MgZnF4, slab cut parallel to the (100) plane, thickness ≈ 13 Å, indexed as {110} in the underlying tetragonal cell, Br substituted for the outermost F; PBE; average nearest-neighbor distance ⟨dNN⟩ 2.072 Å; vertical height h between the lowest and highest atoms 14.36 Å; nearest-neighbour distance from a substitution site to the rest of the slab 2.515 Å